Computed values

| Formula | Symmetry | System | Method | Remark | Isotropic hyperfine constant a(²⁹Si) [MHz] | Anisotropic part b of the silicon-29 hyperfine interaction (where A∥ = a + 2b) [MHz] |
|---|---|---|---|---|---|---|
| diamond cubic Si | Fd-3m | Cd on Si's site, charge 0, spin 1, about C3v symmetry, nucleus: Si with 4 Si at 2.36 Å, 3.73 Å from the atom with the most spin, mean of 6 alike | r²SCAN on HSE06 geometries | the ground state is unsure; the isotropic part lacks core polarization | -9.86 | -2.40 |